{"formula": "non-crystalline InGaZnO4", "case": "O atom (bonded to 1 In and 2 Ga; 2.78 Å from the defect) at an O vacancy holding two H (charge 0; as two H on metals; the missing O was bonded to 3 In and 1 Zn; nearest metals Zn at 1.9 Å, In at 2.2 Å, In at 2.2 Å, In at 2.3 Å and Zn at 3.0 Å)", "xc": "r2SCAN meta-GGA", "remark": "not checked against measurements; a learned potential made the glass; with the core hole its sign may differ", "initial-state oxygen 1s core-electron binding energy minus its mean value in the film without defects [eV]": -0.01, "O 1s binding energy shift without final-state effects, relative to the same atom in the absence of the defect [eV]": 0.26}